DFT results

Calculations on SrAgW2O8 (P-1) with r2SCAN shifted to the HSE06 gap yield an onset of direct absorption at 10 per μm of 1.89 eV and an efficiency of an ideal solar cell 0.5 μm thick by direct absorption of 17.7 %.
Calculations on Rb₂Cu₂PaTe₄ (C2/m) with r2SCAN+rVV10 yield a magnetic moment of 0.00 μB per atom.
Calculations on C₁₃H₁₃Cl₂CuN₃OS (P1̄) with r2SCAN+rVV10 yield a computed band gap of 0.84 eV.
With DFT-r2SCAN, we obtain for Sr₂Pt₃AgGa₄ (P4̄m2) a states at the Fermi level per eV per atom of its element (Sr 4d) of 0.49, a states at the Fermi level per eV per atom of its element (Pt 5d) of 0.30, a states at the Fermi level per eV per atom of its element (Ag 4d) of 0.074, a states at the Fermi level per eV per atom of its element (Ga 4s) of 0.070 and a states at the Fermi level per eV per atom of its element (Ga 4p) of 0.55.